When a V_In–H complex near the a-Al$_2$O$_3$/bixbyite In$_2$O$_3$(001) interface (located in bixbyite-type In$_2$O$_3$ at a distance of 3.7 Å from interface 1) is calculated with hybrid DFT (HSE06) (remark: one site in one model; a metastable level; this method missed its lab check), the transition level above valence band of bixbyite In2O3 (+1/0) is 1.80 eV, the transition level above valence band of bixbyite In2O3 (0/-1) is 1.20 eV and the transition level above valence band of bixbyite In2O3 (-1/-2) is 1.31 eV.